First-principles data

At the ωB97M-V without VV10//ωB97X-D3(BJ) level, gaseous [GaBr3]2 (name: gallium tribromide dimer) (remark: not checked against measurements) shows a mean static electronic polarizability of 27.1 Å³. At the ωB97M-V without VV10//ωB97X-D3(BJ) level, gaseous SiFBrI2 (name: bromofluorodiiodosilane) (remark: not checked against measurements) shows a mean static electronic polarizability of 16.9 Å³. According to ωB97M-V without VV10//ωB97X-D3(BJ), gaseous W(NH2)3 (name: triamidotungsten) (remark: not checked against measurements) has a mean static electronic polarizability of 11.2 Å³. According to ωB97M-V without VV10//ωB97X-D3(BJ), gaseous SiH2(OMe) (name: dihydrido(methoxo)silicon) (remark: not checked against measurements) has a mean static electronic polarizability of 7.47 Å³.